DFT results

* CaRuCoSi₂ (I4̄m2), (1 0 0)-oriented surface, film thickness 12.0 Å: WC (remark: doubtful: it includes the strain energy of another functional's geometry) surface energy γ 2.15 J/m2
* 2H-CuAlO2 (P63/mmc), (10-10) surface, 12.3 Å film: BEEF-vdW (remark: doubtful: it includes the strain energy of another functional's geometry) surface energy γ 0.95 J/m2
* Ta₄W₅Mo (P4/mmm), (1 1 0)-oriented surface, film thickness 9.0 Å: r²SCAN surface energy γ 3.16 J/m2
* Au₆Cu₇ (R3̄m), (101̄1)-oriented surface, film thickness 8.4 Å: r²SCAN surface energy γ 1.18 J/m2
* CaMgS₂ (Cmcm), (0 0 1)-oriented surface, film thickness 8.2 Å: PET-OMat-S (machine-learned potential) surface energy γ 0.30 J/m2
* Cd₂Zn₃SSe₄ (C2), (1 0 0)-oriented surface, film thickness 4.6 Å: r2SCAN+D4 (remark: doubtful: it includes the strain energy of another functional's geometry) surface energy γ 0.72 J/m2
* NiAuIn₄ (P4/mmm), (1 0 1)-oriented surface, film thickness 3.7 Å: r²SCAN surface energy γ 0.74 J/m2
* Sr3GeO (Pnma), (001) surface, 14.1 Å film: HSE06 (remark: doubtful: it includes the strain energy of another functional's geometry) surface energy γ 0.60 J/m2
* CoSb2O6 (P-31m), (10-10) surface, 9.0 Å film: GGA-PBEsol (remark: not the ground state) surface energy γ 2.15 J/m2
* In3Ga2Sn2 (C2/m), (110) surface, 9.1 Å film: vdW-DF-C09 (remark: doubtful: it includes the strain energy of another functional's geometry) surface energy γ 0.63 J/m2
* W₃Mo₂ (Fmmm), (0 1 0)-oriented surface, film thickness 4.5 Å: r²SCAN surface energy γ 3.16 J/m2
* Ca3PdCu (P21/m), (010) surface, 8.3 Å film: r²SCAN surface energy γ 0.77 J/m2
* HgPbO3 (R-3), (11-20) surface, 5.8 Å film: MS1 (remark: doubtful: it includes the strain energy of another functional's geometry) surface energy γ 0.40 J/m2
* GaAlGe (F4̄3m), (1 1 0)-oriented surface, film thickness 6.6 Å: GGA-PBEsol surface energy γ 0.74 J/m2
* Ti₃Co₅Al₂ (P4/mmm), (1 0 1)-oriented surface, film thickness 11.4 Å: BEEF-vdW (remark: doubtful: it includes the strain energy of another functional's geometry) surface energy γ 2.66 J/m2
* TeSe5 (C2), (100) surface, 15.8 Å film: r²SCAN (remark: doubtful: it includes the strain energy of another functional's geometry) surface energy γ 0.24 J/m2
* VMo (Fd-3m), (110) surface, 17.2 Å film: LDA (remark: doubtful: it includes the strain energy of another functional's geometry) surface energy γ 3.11 J/m2
* LaAuO (P4/nmm), (101) surface, 10.6 Å film: r2SCAN+D3(BJ)-ATM surface energy γ 0.84 J/m2
* Nb₅Mo₄Al (P4/mmm), (1 1 0)-oriented surface, film thickness 6.9 Å: HSE06 (remark: doubtful: it includes the strain energy of another functional's geometry) surface energy γ 2.78 J/m2
* HfTeH₂ (R3m), (112̄0)-oriented surface, film thickness 10.6 Å: WC (remark: doubtful: it includes the strain energy of another functional's geometry) surface energy γ 0.79 J/m2
* BaMgAuZn (R3m), (11-20) surface, 7.0 Å film: PET-OMat-S (machine-learned potential) surface energy γ 0.52 J/m2
* CoNi2InSb (P-6m2), (11-20) surface, 8.2 Å film: r2SCAN+rVV10 surface energy γ 1.34 J/m2
* Sr2Ir (Fm-3m), (110) surface, 12.6 Å film: GGA-PBEsol surface energy γ 0.71 J/m2
* Ni₃AuZn₂ (P4/mmm), (1 1 0)-oriented surface, film thickness 4.0 Å: GGA-PBEsol surface energy γ 1.63 J/m2
* Cs₂Ga₂As₂O (C2/m), (1 1 0)-oriented surface, film thickness 7.6 Å: HSE06 surface energy γ 0.28 J/m2
* Ca₂Cu₂Ga (Immm), (1 0 0)-oriented surface, film thickness 8.5 Å: LDA surface energy γ 1.26 J/m2
* MgMo4Ir5 (P4/mmm), (110) surface, 3.9 Å film: SevenNet-l3i5 (machine-learned potential) surface energy γ 2.41 J/m2
* Ti2RuCoSi2 (Pmn21), (100) surface, 7.6 Å film: HSE06 (remark: doubtful: it includes the strain energy of another functional's geometry) surface energy γ 2.72 J/m2
* V8Mo3 (C2/m), (001) surface, 11.3 Å film: GGA-PBEsol surface energy γ 3.21 J/m2
* CoCu₂ (P2/m), (0 0 1)-oriented surface, film thickness 6.2 Å: SevenNet-0 (machine-learned potential) surface energy γ 1.58 J/m2
* FrAsH (C2/m), (0 1 0)-oriented surface, film thickness 5.7 Å: HSE06 (remark: doubtful: it includes the strain energy of another functional's geometry) surface energy γ 0.21 J/m2
* Mg₆PtAg₂ (P3̄m1), (101̄0)-oriented surface, film thickness 16.2 Å: HSE06 (remark: doubtful: it includes the strain energy of another functional's geometry) surface energy γ 0.95 J/m2